Simulation summary

crystal & space group & system & functional & remark & result \\
\hline
BaCaAg2Zn2 & C2/m & - & vdW-DF-C09 & - & density of states within about 0.4 eV of the Fermi level 0.614 states/eV per atom \\
GdAl3C3 & P63/mmc & - & HSE & - & density of states within about 0.4 eV of the Fermi level 0.015 states/eV per atom; largest spin moment on one atom 7.002 μB \\
La2Pt2In & P4/mbm & - & HSE & - & density of states within about 0.4 eV of the Fermi level 0.501 states/eV per atom \\
Y2AuZn & P4/mmm & neutral Au-on-Zn antisite, 32-atom cell & MS-PBEl & - & density of states within about 0.4 eV of the Fermi level 0.622 states/eV per atom \\
TaWN2 & P3m1 & Se-on-N substitution (Se_{N}) (next to 4 W), 6.25% Se & GGA-PBEsol & doubtful: the cells may differ in a second way, such as a distortion that only some of them made, so their differences needn't come from the stated change & density of states within about 0.4 eV of the Fermi level 0.398 states/eV per atom \\
ScRuSi & P-62m & - & rMS-RPBEl & - & density of states within about 0.4 eV of the Fermi level 0.281 states/eV per atom \\
Hf6CN & P-31c & Cl substituting for C, 25% Cl & HSE03 & - & density of states within about 0.4 eV of the Fermi level 0.473 states/eV per atom \\
Hf2NbAl & P4/mmm & neutral Hf vacancy, 32-atom cell & r2SCAN+SOC & - & density of states within about 0.4 eV of the Fermi level 0.946 states/eV per atom \\
Ti2Zr2MoC5 & R3m & neutral Zr-on-Ti antisite (Zr_{Ti}) (site 2 of 2), 40-atom cell & HSE & - & density of states within about 0.4 eV of the Fermi level 0.169 states/eV per atom \\
Nb2TiSe6 & - & P-on-Se substitution (P_{Se}) (next to 1 Nb and 2 Ti) in a sheet, 1 in 18 & r2SCAN+rVV10 & - & density of states within about 0.4 eV of the Fermi level 0.453 states/eV per atom \\
Hf2GeAs3 & P-4m2 & neutral As vacancy (V_{As}) (8-fold site), 24-atom cell & LDA & - & density of states within about 0.4 eV of the Fermi level 0.367 states/eV per atom \\
Hf7C2N5 & I4/mmm & Ti-on-Hf substitution (Ti_{Hf}) (site 3 of 4), 14.3% Ti & HSEsol & - & density of states within about 0.4 eV of the Fermi level 0.221 states/eV per atom \\
Mo2Ir5Pt & Amm2 & Nb substituting for Mo (site 2 of 2), 1 in 8 & r²SCAN & - & density of states within about 0.4 eV of the Fermi level 0.675 states/eV per atom \\
Ta5Sb4 & I4/m & - & HSE & - & density of states within about 0.4 eV of the Fermi level 0.320 states/eV per atom \\
TaSn3S4Se4 & Pm & - & N12 & - & density of states within about 0.4 eV of the Fermi level 0.233 states/eV per atom \\
HfTi3Mn3Ir & Pmmm & - & HISS & doubtful: the cells may be in different spin or electronic states, so their differences needn't come from the stated change & density of states within about 0.4 eV of the Fermi level 0.247 states/eV per atom; spin polarisation near the Fermi level -48.63 %; largest spin moment on one atom 1.392 μB \\
Co3Ni5 & Pmm2 & - & GGA-PBEsol & - & density of states within about 0.4 eV of the Fermi level 1.214 states/eV per atom; spin polarisation near the Fermi level -65.53 %; largest spin moment on one atom 1.721 μB \\
WC-type RuB & - & Zn-on-Ru substitution (Zn_{Ru}), 25% Zn & rev-vdW-DF2 & - & density of states within about 0.4 eV of the Fermi level 0.274 states/eV per atom \\
L12 NbRu3 & Pm-3m & Si-on-Nb substitution (Si_{Nb}), 25% Si & MVS & - & density of states within about 0.4 eV of the Fermi level 1.031 states/eV per atom \\
ZrTa2C3 & C2/c & - & r²SCAN & - & density of states within about 0.4 eV of the Fermi level 0.273 states/eV per atom \\
MnCo2Ge & Fm-3m & Pd substituting for Ge, 1 in 8 & AM05 & - & density of states within about 0.4 eV of the Fermi level 0.630 states/eV per atom; spin polarisation near the Fermi level 36.43 %; net spin moment of the cell 37.21 μB; largest spin moment on one atom 2.831 μB \\
ZrRuP & P31m & - & rev-vdW-DF2 & - & density of states within about 0.4 eV of the Fermi level 0.528 states/eV per atom \\
Ba2IrO4 & I4/mmm & neutral O vacancy (V_{O}) (next to 1 Ir), 35-atom cell & r²SCAN & - & density of states within about 0.4 eV of the Fermi level 0.390 states/eV per atom \\
NiAu4Cu3 & Pmmm & - & HISS & - & density of states within about 0.4 eV of the Fermi level 0.242 states/eV per atom \\